{"compound": "bare TiN(100)", "system": "reaction CH3O3S* + H2 → MeSO3H + H* at a full inhibitor layer of methanesulfonic acid (bound by MeSO3H → CH3SO3* + ½ H2; 5.6 per nm²), 1.78 nm² cell, gas at 10 Pa", "method": "transition-state theory on r²SCAN+rVV10", "remark": "this method missed its lab check on layers' densities and losses", "Arrhenius activation energy at 250 °C, relative to the adsorbed state [eV]": 2.63, "log10 A (s⁻¹), reaction from the adsorbed state, 250 °C": 10.3, "log k (base 10, k in s⁻¹) for the surface reaction from the adsorbed state at 250 °C": -15.0, "log10 of the reverse rate constant in s⁻¹ at 250 °C": 9.3, "Arrhenius-form activation energy for release of the gaseous product from the surface at 250 °C [eV]": 1.19, "log10(ν_des / s⁻¹) of the gaseous product at 250 °C": 19.9}